When Si_B in calcite-type AlBO₃ (1 out of 8) is calculated with GGA-PBEsol, the net spin moment of the cell is 1 μB and the largest spin moment on one atom is 0.119 μB. We ran LDA on v_Si⁰ in C5 Pb1 Si4 (space group #82) (30-atom supercell, referenced to the pure elements) (remark: doubtful: it includes the strain energy of another functional's geometry) and found that its formation energy is 8.2 eV. When a Ni1 Si1(001) slab (space group #59) (thickness t = 4.7 Å) is calculated with rVV10 (remark: doubtful), the density of states within about 0.2 eV of the Fermi level is 0.351 states/eV per atom. We ran MS2 on P_S (site 1 of 3) in ordered MoS₁.₅Se₀.₅ (space group #156) (16.7% P-doped) (remark: doubtful) and found that its net spin moment of the cell is 0.144 μB and its largest spin moment on one atom is 0.091 μB.